Simulation summary

| crystal | system | functional | remark | result |
|---|---|---|---|---|
| low-density a-InGaZnO4 (ρ = 5.53 g/cm³) | O atom (neighbours Ga at 1.87 Å (which has 4 O), Zn at 2.02 Å (4 O), Zn at 2.05 Å (4 O), Ga at 2.13 Å (4 O); 2.53 Å from the defect) at an O vacancy holding two H (charge 0; as two H on metals; the missing O was bonded to 2 In, 1 Ga and 1 Zn; nearest metals Ga at 1.7 Å, Zn at 2.1 Å, In at 2.5 Å, In at 2.8 Å and Ga at 2.9 Å) | r²SCAN ΔSCF | not checked against measurements; a learned potential made the glass | ΔBE(O 1s) relative to the O mean in the defect-free film 0.12 eV |
| surface step cyclo[CH2CH2CH2CHCH]* → cyclo[CH2CH2CHCHCH]* + H* on the Si-terminated C54-TiSi2(111) surface | - | harmonic transition-state theory on optB88-vdW//rev-vdW-DF2 | the same calculation in rev-vdW-DF2 missed its lab check on barriers | log10 of the forward rate constant in s⁻¹ at 200 °C 3.7; log10 of the forward rate constant in s⁻¹ at 300 °C 5.4; log10 of the forward rate constant in s⁻¹ at 400 °C 6.7; log10(k_rev/s⁻¹) at 300 °C, per site at unit coverages 6.9; reactive sticking coefficient at 300 °C (log10) -6.3 |